First-principles data

GeH3F2NOS (P-1), at 0.5 GPa | r2SCAN+D3(BJ)-ATM | mean atomic volume: 13.0 Å^3/atom
RuIrNi3Al5 (P4mm), (001) in-plane biaxial strain of +1% | DFT-PBEsol | mean atomic volume: 12.5 Å^3/atom